Simulation summary

With PBEsol + Kubo-Greenwood, we obtain for random substitution of silicon by tin in TiSi2 (Fddd, no. 70) (2.9 defects per 100 lattice sites, i.e. 4% of the Si sublattice, static lattice, directionally averaged) (remark: the extrapolation to zero broadening is over 20% unsure; may be somewhat high, as the method gives the perfect crystal a resistivity too) a residual resistivity of 7.3 μΩ cm and a residual resistivity per defect concentration of 2.6 μΩ cm per % of sites.
With PBEsol + Kubo-Greenwood, we obtain for amorphous Ru54Ta36C10 (melt-quenched, atoms at rest) (remark: the same calculation in r2SCAN missed its lab check on glasses; a learned potential made the glass) a residual resistivity of 141 μΩ cm.
Calculations on random substitution of copper by titanium in Cu (Fm-3m, no. 225) (concentration of 12.0 per 100 host sites, no thermal vibrations, isotropic average) with PBEsol + Kubo-Greenwood yield a residual resistivity of 114 μΩ cm and a residual resistivity per defect concentration of 9.5 μΩ cm per % of sites.
Calculations on randomly placed Mo atoms on Ni sites in NiAl (Pm-3m) (2.8 per 100 lattice sites, or 6% of the Ni sites, atoms at rest, averaged over directions) with r2SCAN + Kubo-Greenwood on PBEsol geometries yield a residual resistivity of 34.2 μΩ cm and a residual resistivity per defect concentration of 12 μΩ cm per % of sites.
With PBEsol + Kubo-Greenwood, we obtain for amorphous solid Ru65Nb35 (generated by the melt-quench method, ionic motion neglected) (remark: the same calculation in r2SCAN missed its lab check on glasses; a learned potential made the glass) a residual resistivity of 115 μΩ cm.
With r2SCAN + Kubo-Greenwood on PBEsol geometries, we obtain for random substitution of silicon by copper in NiSi2 (Fm-3m, no. 225) (5.8 defects per 100 lattice sites, i.e. 9% of the Si sublattice, static lattice, directionally averaged) (remark: over 15% unsure, as the sampled cells differ) a residual resistivity of 36.3 μΩ cm and a residual resistivity per defect concentration of 6.3 μΩ cm per % of sites.
With PBEsol + Kubo-Greenwood, we obtain for amorphous solid Ru54W36N10 (generated by the melt-quench method, ionic motion neglected) (remark: the same calculation in r2SCAN missed its lab check on glasses; not fully relaxed; a learned potential made the glass) a residual resistivity of 126 μΩ cm.
With PBEsol + Kubo-Greenwood, we obtain for amorphous solid Ru60Ta15C25 (generated by the melt-quench method, ionic motion neglected) (remark: the same calculation in r2SCAN missed its lab check on glasses; some light atoms bonded to each other; a learned potential made the glass) a residual resistivity of 138 μΩ cm.
Calculations on amorphous solid W54B36N10 (generated by the melt-quench method, ionic motion neglected) with PBEsol + Kubo-Greenwood (remark: the same calculation in r2SCAN missed its lab check on glasses; some light atoms bonded to each other; a learned potential made the glass) yield a residual resistivity of 173 μΩ cm.
Calculations on random substitution of rhodium by fluorine in Rh (Fm-3m, no. 225) (concentration of 5.8 per 100 host sites, no thermal vibrations, isotropic average) with LDA + Kubo-Greenwood on PBEsol geometries (remark: many defects may have changed form on relaxing) yield a residual resistivity of 21.4 μΩ cm and a residual resistivity per defect concentration of 3.7 μΩ cm per % of sites.
Calculations on randomly placed Ga atoms on Al sites in RuAl (Pm-3m) (6.1 per 100 lattice sites, or 12% of the Al sites, atoms at rest, averaged over directions) with LDA + Kubo-Greenwood on PBEsol geometries (remark: the extrapolation to zero broadening is over 20% unsure) yield a residual resistivity of 2.2 μΩ cm and a residual resistivity per defect concentration of 0.36 μΩ cm per % of sites.
Calculations on amorphous solid W54N36O10 (generated by the melt-quench method, ionic motion neglected) with PBEsol + Kubo-Greenwood (remark: the same calculation in r2SCAN missed its lab check on glasses; a learned potential made the glass) yield a residual resistivity of 263 μΩ cm.